Compound & Symmetry & Functional & V$_{zz}$(Cs) [×10²¹ V/m²] & η of the EFG at Cs & Magnitude of e²qQ/h at the Cs site [MHz] & Highest-frequency Cs NQR line [MHz] & V$_{zz}$(Te) [×10²¹ V/m²] & η of the EFG at Te \\
\hline
CsTeF$_6$ & R$\bar{3}$m, no. 166 & r²SCAN & 4.46 & 0.00 & 0.370 & 0.079 & -1.29 & 0.00 \\